DD-PBE0 on HSE06 geometries gives Nb on Zr's site next to Sr on Zr's site in monoclinic ZrO2 (P21/c) (charge 0, spin 1/2, about C1 symmetry, nucleus: Zr with 7 O at 2.03 to 2.25 Å, 3.12 Å from the atom with the most spin) (remark: this charge is never the stable one; the isotropic part lacks core polarization) an axial hyperfine parameter b of ⁹¹Zr (defined by A∥ = a + 2b) of 0.17 MHz.